Calculations on Al on In's site near the interface of amorphous HfO2 on amorphous In2O3 (3.0 Å into the amorphous In2O3 from interface 1) with r2SCAN (remark: one site in one model; shallow levels aren't counted) yield a stable charge with the Fermi level at the VBM of amorphous In2O3 of 2 e and a stable charge with the Fermi level at the CBM of amorphous In2O3 of 0.00 e.